| Compound | Space group | Case | Functional | Remark | Change in cell volume induced by one extra manganese atom [Å3] |
|---|---|---|---|---|---|
| Hg$_{2}$Cd$_{2}$ZnTe$_{5}$ | I$\bar{4}$m2, #119 | Mn$_{i}$ | r2SCAN+rVV10 | with one Hg atom pushed out of its site | 17.2 |